compound	symmetry	case	theory	remark	result
In4Al4P4Sb3As	#160	-1% biaxial strain parallel to (0001)	PET-MAD-S 1.6 (machine-learned potential)	-	V/N 26.2 Å³ per atom
Ga3AlB2N6	#8	-	r2SCAN	-	a 14.38 Å; b 2.888 Å; lattice parameter c 10.18 Å; D_calc 3.638 g cm⁻³; ⟨dNN⟩ 1.650 Å; interaxial angle β in the conventional cell 132.4 degrees
Co2SiO4	#227	+1% biaxial strain parallel to (001)	PET-OMat-S (machine-learned potential)	-	strain energy 1.834 meV/atom; mean in-plane stress σ∥ (positive = tensile) 2.874 GPa
MnFe	#123	-3% biaxial strain parallel to (100)	PBE	doubtful	V/N 10.1 Å³ per atom
HfTiSO	#156	using the HfZrSO cell parameters	HSE06	-	theoretical energy gap 0.00 eV
PtNi3GeSi3	Pm	-	PET-OMat-S (machine-learned potential)	-	formation energy from the elements -0.46 eV atom⁻¹
α-MgH2	-	at 8 GPa	r2SCAN	-	directional harmonic mean hole mass ⟨1/mh*⟩⁻¹ 1.001 m_e
Cs2RbFeF6	#225	-	PBE+U	-	highest spin magnetic moment among all atomic sites 4.420 Bohr magnetons